DFT results

formula & symmetry & functional & result \\
\hline
EuTiV2O8 & C2 & DFT (r2SCAN) & mean Bader basin volume (Eu) 17.9 Å³; mean Bader basin volume (Ti) 6.9 Å³; mean Bader basin volume (V) 7.7 Å³; mean Bader basin volume (O) 15.9 Å³ \\
MgZr9In2 & P4/mmm & DFT (r2SCAN) & mean Bader basin volume (Mg) 6.7 Å³; mean Bader basin volume (Zr) 22.7 Å³; mean Bader basin volume (In) 28.6 Å³ \\
Nb4GeC3 & P6_3/mmc & DFT (r2SCAN) & mean Bader basin volume (Nb) 12.0 Å³; mean Bader basin volume (Ge) 20.0 Å³; mean Bader basin volume (C) 11.5 Å³ \\
PSe3Cl & P21 & r²SCAN+rVV10 & mean Bader basin volume (P) 13.9 Å³; mean Bader basin volume (Se) 34.3 Å³; mean Bader basin volume (Cl) 29.3 Å³ \\
La4Mg5Ge6 & Cmc2_1 & DFT (r2SCAN) & mean Bader basin volume (La) 24.2 Å³; mean Bader basin volume (Mg) 7.4 Å³; mean Bader basin volume (Ge) 39.3 Å³ \\
KSr2AcTe4 & P2/m & r²SCAN+rVV10 & mean Bader basin volume (K) 20.9 Å³; mean Bader basin volume (Sr) 20.9 Å³; mean Bader basin volume (Ac) 28.1 Å³; mean Bader basin volume (Te) 53.8 Å³ \\
Ti6Fe5Pt & Cmmm & DFT (r2SCAN) & mean Bader basin volume (Ti) 10.0 Å³; mean Bader basin volume (Fe) 16.6 Å³; mean Bader basin volume (Pt) 23.2 Å³ \\
NiSc2N2 & I4/mmm & DFT (r2SCAN) & mean Bader basin volume (Ni) 15.9 Å³; mean Bader basin volume (Sc) 9.0 Å³; mean Bader basin volume (N) 12.3 Å³ \\